According to r²SCAN+rVV10, ScRuSi (space group P-62m, No. 189) has a highest nuclear quadrupole resonance frequency of ⁴⁵Sc of 1.23 MHz.